Calculated properties

formula; space group; system; functional; remark; result
D022 titanium trialuminide; -; substitutional scandium on the aluminum site (site 1 of 2), 1 out of 27; PET-OMat-S (machine-learned potential); -; ΔE_sub 0.42 eV
Ti3TaRu2; P4/mmm; -; DFT (PBEsol); -; ΔHf -0.50 eV/atom
VW2GeSi5(010) surface; No. 42; slab thickness = 6.8 Å; SG4; -; electron work function 4.42 eV
Pd4Au7; No. 2; -; OFR2; doubtful: it includes the strain energy of another functional's geometry; ΔHf -0.09 eV/atom
ordered Hf0.5Ti0.5Se2(110) surface; No. 74; slab thickness = 7.7 Å; GAM; -; ionization potential (IP) 5.24 eV
MgZn5S3Se3; No. 8; substitutional gold on the zinc site (site 4 of 5), 1 out of 15; r²SCAN-L; doubtful: it includes the strain energy of another functional's geometry; ΔE_sub 2.65 eV
YSc3Al4; No. 229; -; DFT-LDA; -; mean density of states in a window of roughly ±0.4 eV centred on EF 0.534 states/eV per atom
Ti3Bi(101) surface; No. 140; slab thickness = 11.8 Å; r2SCAN meta-GGA; -; "nearest-neighbor distance averaged over all atoms 2.681 Å; z_max − z_min of the slab's atomic positions 11.34 Å; min. internuclear distance 2.356 Å"
Cu3NbS3Se; No. 160; neutral niobium vacancy defect, supercell size: 32 atoms, reference: pure elements; MACE-MPA-0 (machine-learned potential); -; formation energy E_f 5.48 eV
Sc4C2SbTe; No. 187; -; HSE06 hybrid DFT; -; mean density of states in a window of roughly ±0.4 eV centred on EF 0.245 states/eV per atom
GaNbO4; P2/c; -; HISS; -; "calculated width of the largest electronic gap close to EF 5.654 eV; calculated ε(lowest unoccupied) − ε(highest occupied) 5.654 eV"
Ca2AgIn; -; thin film exposing the (100) face, slab thickness ca. 10 Å, Miller indices {110} in the underlying cubic lattice, Ba substitution at the outermost Ca positions; DFT (PBEsol); -; electron work function 2.56 eV
MgBeSe2; No. 8; neutral selenium vacancy defect (next to 2 Be), 48 atoms/cell; HSE06 hybrid DFT; -; "calculated width of the largest electronic gap close to EF 2.489 eV; calculated ε(lowest unoccupied) − ε(highest occupied) 2.489 eV"
In4AlGaAs4Sb2; C2/m; -; PET-OMAD-S (machine-learned potential); -; "polycrystalline transverse sound velocity 1.874 km/s; θD^el 221.1 K"
Ca2ZrSnN4; No. 10; neutral calcium vacancy defect (site 1 of 2), supercell size: 32 atoms, reference: pure elements; r2SCAN meta-GGA; -; formation energy E_f 6.11 eV
CrMn2Ga; P4/mmm; (110) surface, 4.0 Å film; r2SCAN meta-GGA; -; "mean density of states in a window of roughly ±0.2 eV centred on EF 0.661 states/eV per atom; spin polarization around the Fermi energy -26.97 %; highest spin magnetic moment among all atomic sites 4.139 μ_B"
Ga6P3As2Sb; No. 6; neutral gallium vacancy defect (site 1 of 6), 24 atoms/cell; BEEF-vdW; doubtful; M_tot per cell 0.919 μ_B
YIn7; No. 225; substitutional cadmium on the indium site (next to 10 In and 2 Y), 1 out of 28; HSE06 hybrid DFT; -; mean density of states in a window of roughly ±0.4 eV centred on EF 0.425 states/eV per atom
HfZrTi2Nb4Ge4; Amm2; -; DFT-LDA; doubtful: it includes the strain energy of another functional's geometry; enthalpy of mixing ΔH_mix from the I4mm end members HfTiNb2Ge2 and ZrTiNb2Ge2 0.089 meV/atom
WMoRhAl5; P4/mmm; Zn substituting for Al (next to 6 Al, 2 Mo, 2 Rh and 2 W), 1 in 20; r2SCAN meta-GGA; -; ΔE_sub 0.65 eV
Sc8AsP5S2; No. 71; -; HSE06 hybrid DFT; -; mean density of states in a window of roughly ±0.4 eV centred on EF 0.200 states/eV per atom
InBr2; Pnna; Pb substituting for In (4-fold site), 1 in 16; r2SCAN meta-GGA; -; ΔE_sub 1.36 eV
HfAg3; P4/nmm; -; SG4; -; calculated energy gap 0.00 eV
Ta2Sn; I4/mmm; Ti substituting for Ta, 1 in 18; PET-OMAD-S (machine-learned potential); -; ΔE_sub -0.53 eV
Cs3TeO4F; No. 215; -; GW (G0W0@r²SCAN); -; calculated energy gap 6.46 eV
BaRhZn2; No. 160; substitutional iron on the rhodium site, 1 out of 8; r²SCAN+rVV10; -; "mean density of states in a window of roughly ±0.4 eV centred on EF 0.499 states/eV per atom; spin polarization around the Fermi energy -4.10 %; M_tot per cell 2.801 μ_B; highest spin magnetic moment among all atomic sites 2.830 μ_B"
MnPbTeO6; No. 149; substitutional fluorine on the oxygen site, 16.7% F-doped; HISS; not the ground state; "calculated width of the largest electronic gap close to EF 3.890 eV; calculated ε(lowest unoccupied) − ε(highest occupied) 3.890 eV; M_tot per cell 4 μ_B; highest spin magnetic moment among all atomic sites 3.503 μ_B"
Sn3Ge3Se2Te4; No. 1; -; HSE06 hybrid DFT; -; "calculated width of the largest electronic gap close to EF 0.697 eV; calculated ε(lowest unoccupied) − ε(highest occupied) 0.697 eV"
CdI2; -; neutral I vacancy in a sheet, 36-atom cell; HSE06 hybrid DFT; -; electron work function 3.71 eV
LaPdBi2; P4/nmm; (100) surface, 9.3 Å film; SCAN+rVV10; -; mean density of states in a window of roughly ±0.2 eV centred on EF 0.596 states/eV per atom
Mg5Zn; No. 155; neutral magnesium on the zinc site, 48-atom supercell, Zn-rich conditions; DFT-LDA; doubtful: it includes the strain energy of another functional's geometry; formation energy E_f -0.11 eV
Nb2Ni; No. 129; -; DFT (PBEsol); -; mean density of states in a window of roughly ±0.4 eV centred on EF 0.900 states/eV per atom